DFT results

HSE06 predicts that β-barium orthotitanate has a unit cell dimension a of 6.162 Å, a unit-cell edge length b of 7.677 Å, a unit cell dimension c of 11.869 Å and an angle between the a and c axes of 117.38 °.

revPBE+D3 gives Ba3V2O8 (space group R-3m) (remark: the highest polar mode's) a TO(Γ) frequency of 847 cm^-1.